Calculated properties

Task: estimate the r2SCAN+rVV10 result for stannite InZn2CuS4.
Answer: lattice thermal conductivity along the a axis at 300 K from the Boltzmann transport equation with r2SCAN 14.37 W/(m K), r2SCAN lattice thermal conductivity κL in the b direction at 300 K from the phonon Boltzmann equation 14.37 W/(m K), κL along c at 300 K (r2SCAN-BTE) 13.98 W/(m K), κ-weighted median phonon MFP (r2SCAN, BTE, 300 K) 214.8 nm, isotopically pure average lattice thermal conductivity at 300 K (r2SCAN, BTE) 14.48 W/(m K) and proportion of heat-carrying phonon scattering due to four-phonon interactions in an r2SCAN BTE calculation at 300 K 19.3 %

Task: estimate the r²SCAN result for Sc2CaO4 (space group #63).
Answer: formation energy from the elements -3.7 eV per atom

Task: estimate the Eliashberg theory (on r2SCAN's linear response, with PBEsol's spin-orbit correction) result for Sn4RhBa (space group #63).
Answer: electron–phonon coupling constant times mean square phonon energy 68.1 meV² and logarithmic average phonon frequency ω_log in r2SCAN, including any spin-orbit correction 8.1 meV

Q: What does r²SCAN give for HfGd2O5 (space group #63)?
A: The formation energy from the elements is -3.7 eV per atom.

Task: estimate the r2SCAN+rVV10 result for the Sr8P5I(100) surface (space group #82) (remark: perhaps lowered by a distortion).
Answer: surface energy 0.8 J m⁻²

Task: estimate the r2SCAN+rVV10 result for BiSnIn (space group #109).
Answer: magnetic moment per atom 0.0 μ_B/atom

Task: estimate the r²SCAN result for the Pd2BaSb2(112) surface (space group #129).
Answer: workfunction 3.7 eV

Q: What does HSE06 give for In3AuO6 (space group #2)?
A: The calculated energy gap is 2.6 eV.

Task: estimate the HSE06 result for Al2Cd5Te8 (space group #119).
Answer: calculated Eg^dir 1.98 eV

Q: What does HSE06 give for BiAgOTe (space group #129)?
A: The formation energy from the elements is -0.6 eV per atom.

Task: estimate the r2SCAN+U result for FeTe6O13 (space group #148).
Answer: max. atomic moment 3.48 Bohr magnetons, saturation magnetic polarisation Js 0.00 T and ferromagnetic stabilization energy relative to the lowest competing magnetic order -4 meV per magnetic atom

Task: estimate the r²SCAN result for AlMg2AsN4 (space group #31).
Answer: cell volume per atom 12 A^3/atom

Task: estimate the HSE06 result for ordered Ga0.75Al0.25N (space group #6).
Answer: κph(300 K) along a from HSE06 Boltzmann transport calculations 128.75 W/(m K), κL along b at 300 K (BTE, HSE06) 167.75 W/(m K), lattice thermal conductivity along the c axis at 300 K (BTE, HSE06) 134.38 W/(m K), phonon MFP at 50% of cumulative κL at 300 K from the HSE06 Boltzmann transport equation 615.7 nm, HSE06-BTE average κ_lat at 300 K with no isotope scattering 154.74 W/(m K) and 4-phonon scattering normalised by total scattering for heat-transporting modes at 300 K (phonon Boltzmann equation, HSE06 hybrid DFT) 2.7 %

Task: estimate the a photodiode's simulation (drift-diffusion, with HSE06's gap and AMSET on r2SCAN's bands) result for LaTeI (space group #59).
Answer: photodiode cut-off frequency 0.85 GHz, bandwidth × quantum efficiency 0.85 GHz, photodiode saturation current density 46.0 A/cm² and QE (λ = 193 nm) 100 %

Task: estimate the r²SCAN result for Bi4Cu3La3 (space group #220).
Answer: maximum electromechanical coupling coefficient k_t² 0.483 %, maximum longitudinal piezoelectric strain coefficient 4.7 pC/N, largest e33 over all crystal orientations 0.41 C/m², maximum effective transverse piezoelectric coefficient e31,f 0.38 C/m², maximum piezoelectric voltage constant g33 16.7 mV m/N and maximum piezoelectric energy-harvesting FOM (e31,f)²/(ε_0ε_r) 0.5 GPa

Q: What does r2SCAN+rVV10 give for Zr10In3Bi3 (space group P-62m)?
A: The magnetic moment per atom is 0.0 μ_B/atom.

Task: estimate the r2SCAN+rVV10 result for the In2K2Te3(131) surface (space group #12).
Answer: ionization potential (IP) 4.5 eV

Q: What does r²SCAN give for Zr3CdO (space group Pm-3m)?
A: The magnetic moment per atom is 0.0 μ_B/atom.

Task: estimate the HSE06+D3 result for orthorhombic PdSe2 (space group Pbca).
Answer: formation energy from the elements -0.4 eV per atom

Q: What does Boltzmann equation in r2SCAN+U give for MoVCrO7 (space group #2) (remark: without scattering by spins)?
A: The ratio of κph along the most conductive direction to that along the least conductive (300 K, Boltzmann equation, r²SCAN+U) is 1.46, the smallest principal value of the lattice thermal conductivity tensor at 300 K from the Boltzmann transport equation with r²SCAN+U is 2.13 W/(m K), the r2SCAN+U BTE lattice thermal conductivity κ_lat at 300 K, averaged over x, y and z is 2.50 W/(m K) and the orientationally averaged lattice contribution to the thermal conductivity for a crystallite size of 50 nm at 300 K (DFT+U, r2SCAN functional) is 2.0 W/(m K).

Task: estimate the derived from displacements and Berry phases for the dielectric response (r2SCAN) result for Sc2MnNiO6 (space group #14).
Answer: lowest polar phonon frequency 151 cm-1

Task: estimate the HSE06 result for RhGdTe (space group #216).
Answer: calculated energy gap 0.8 eV

Task: estimate the r²SCAN result for GaNi14Si (space group #123).
Answer: formation energy from the elements -0.1 eV per atom

Task: estimate the r2SCAN+rVV10 result for the Cu2YSb2(131) surface (space group #63) (remark: perhaps lowered by a distortion).
Answer: surface energy 1.0 J m⁻²

Task: estimate the r²SCAN result for Sn5In2Ir5 (space group #107).
Answer: formation energy from the elements -0.3 eV per atom

Task: estimate the an independent-particle absorption spectrum (r2SCAN+rVV10, shifted to HSE06's gap) result for InTeS (space group P21/c).
Answer: calculated optical absorption edge minus bandgap 0.61 eV, birefringence Δn at 589 nm 1.834 and index of refraction n for 589 nm light 4.51

Q: What does r2SCAN+rVV10, harmonic give for ordered AgIn0.5Al0.5Se2 (space group #82)?
A: The RMS displacement of Ag along one axis at 298 K (r2SCAN) is 0.199 Å.

Task: estimate the r²SCAN result for WTi2B2 (space group #127).
Answer: magnetic moment per atom 0.0 μ_B/atom

Task: estimate the HSE06 result for α-V2Zn2O7.
Answer: calculated energy gap 4.3 eV

Task: estimate the r²SCAN result for WHfSi (space group #189).
Answer: cell volume per atom 16 A^3/atom

Q: What does r²SCAN give for Au2Ag6Pd3 (space group #2)?
A: The crystal density is 12.38 g/cm3, the decomposition energy ΔEd (compound minus competing phases) is 11 meV/atom, the crystal binding energy relative to isolated atoms is 3.40 eV per atom and the DOS at the Fermi level is 0.26 per eV per atom.

Q: What does r²SCAN give for the (21-30) surface of Y6FeBi2 (space group P-62m)?
A: The surface energy is 0.9 J m⁻².